DFT results

| Compound | Symmetry | Method | Mean Fermi velocity ⟨v<sub>F</sub>⟩ [10⁵ m/s] |
|---|---|---|---|
| NiH | Fm-3m | DFT-LDA | 4.424 |